DFT results

## HfCl3 (P63/mcm)
rev-vdW-DF2 results
remark: has imaginary modes; open d shells are described poorly without a U
shortest Cl-Hf distance: 2.526 Å
shortest Hf-Hf distance: 2.966 Å